Calculated properties

When TaSi5Ge6 (P-4m2) is calculated with vdW-DF, the density of states within about 0.4 eV of the Fermi energy is 0.311 states/eV per atom.
We ran MS2 on tetragonal Pb<sub>2</sub>TiBeSr (P4/nmm) (biaxially strained by +1.5% in the (001) plane) and found that its spin polarization near E<sub>F</sub> is 22.22 %.
When In2GaAlN4 (Pm, #6) (+1% [001] uniaxial strain) is calculated with GFN1-xTB (tight binding), the mean atomic volume is 15 Å³ per atom.
When trigonal ordered SnS<sub>1.25</sub>Se<sub>0.75</sub> (P3m1) is calculated with PET-OMat-S+D3(BJ) (machine-learned potential), the mean atomic volume is 24 Å³ per atom.